Calculated properties

- Hf-Au-In compound HfAu$_6$In [C2/m], Au$_{In}$[0] defect, 32-atom cell, μ$_i$ = μ$_i$(pure element): WC (remark: doubtful: it includes the strain energy of another functional's geometry) E$_f$ 0.6 eV
- Li$_2$NbOsO$_6$ (lithium niobium osmium oxide) [R$\bar{3}$], vanadium at the Os position, 1/4 substitution: PBEsol (remark: not the ground state) density of states within about 0.4 eV of the Fermi energy 0.348 states/eV per atom, spin polarisation of the electronic states near the Fermi level 7.27 %, total spin moment m$_s$ of the cell 3.588 μB, largest atomic spin magnetic moment 0.508 μB
- Na2TiNi2S4 [C2/m]: PBEsol (remark: without LO-TO splitting) ω$_{max}$(Γ) 353 cm⁻¹
- Nb$_3$Se$_2$ (niobium selenide), V$_{Se}$[0] defect in a sheet, calculated in a cell of 45 atoms: LDA density of states within about 0.4 eV of the Fermi energy 0.492 states/eV per atom
- YbAuSb (ytterbium gold antimonide), thin (10$\bar{1}$0)-oriented layer, ~8 Å thick, outermost Au replaced by Cu: PBEsol work function φ 4.1 eV
- Co2MoSi3 [R3m], Al substituting for Si (site 1 of 3), 1 in 12: PET-MAD-S 1.6 (machine-learned potential) substitution energy 0.2 eV
- Ni2AuCu [I-4m2], (100) surface, 5.5 Å film: HSE06 (remark: doubtful: it includes the strain energy of another functional's geometry) surface formation energy 1.1 J/m²
- Pt-Cu-Al compound Pt$_2$CuAl [P4/mmm], Ca$_{Pt}$ defect, 1/16 substitution: GAM density of states within about 0.4 eV of the Fermi energy 0.286 states/eV per atom
- Zr-Ti-Pd compound ZrTiPd$_2$ [P4/mmm]: r²SCAN density of states within about 0.4 eV of the Fermi energy 0.955 states/eV per atom
- W-Rh-Co compound WRh$_2$Co [Amm2]: r²SCAN density of states within about 0.4 eV of the Fermi energy 0.540 states/eV per atom, spin polarisation of the electronic states near the Fermi level 0.97 %, largest atomic spin magnetic moment 1.524 μB
- KCuH2 [I-42d]: HSE06 ΔH$_f$ -0.1 eV/atom
- Zr$_5$Si$_4$ (zirconium silicide) [P6$_3$/mcm], As$_{Si}$ defect (13-fold site), 1/16 substitution: MACE-MPA-0 (machine-learned potential) substitution energy -0.4 eV
- W-Ni-Al compound WNiAl [Cmmm]: r²SCAN cell volume per atom 13 Å³ per atom
- Pd-Au-In compound PdAuIn$_2$, thin (110)-oriented layer, ~12 Å thick, outermost In replaced by Ag: HISS work function φ 4.7 eV
- ScAlO$_3$ perovskite, Te$_{Al}$ defect, 1/8 substitution: PBEsol total spin moment m$_s$ of the cell 1 μB, largest atomic spin magnetic moment 0.147 μB
- CdZn$_3$Se$_3$Te [P3m1], (11$\bar{2}$0) surface, t$_{film}$ = 8.2 Å: HISS IP 6.3 eV
- LaNiCuSi$_2$ (lanthanum nickel copper silicide), thin (100)-oriented layer, thickness ≈ 8 Å, indices referred to the ordered cell, Au substituted for the outermost Cu: r²SCAN computed E$_g$ 0.0 eV
- Cr-Fe compound Cr$_2$Fe$_5$ [I4/mmm]: PET-OMat-S (machine-learned potential) bulk elastic modulus 156 GPa
- Hf$_6$InN (hafnium indium nitride) [R$\bar{3}$], P$_{N}$ defect, 1/4 substitution: r²SCAN density of states within about 0.4 eV of the Fermi energy 0.763 states/eV per atom
- Fe$_3$Al$_2$B$_2$ (iron aluminum boride) [Cmmm], (100) surface, t$_{film}$ = 7.2 Å: r²SCAN (remark: doubtful) surface formation energy 2.6 J/m²
- BiSbTe$_3$ [Pmn2$_1$], 2D sheet, 2-layer: r²SCAN+D4 E$_{vac}$ − E$_{CBM}$ 4.1 eV
- NaScAs$_2$O$_7$ [C2], Sn$_{As}$ defect, dopant: Sn, 25%: AK13 total spin moment m$_s$ of the cell 1 μB, largest atomic spin magnetic moment 0.707 μB
- SnTe2 [P-3m1], neutral Sn-on-Te antisite, 27-atom cell: LDA density of states within about 0.4 eV of the Fermi energy 0.556 states/eV per atom
- Sb3AsS6 [Pmc21]: rev-vdW-DF2 (remark: doubtful: it includes the strain energy of another functional's geometry) ΔH$_f$ -0.3 eV/atom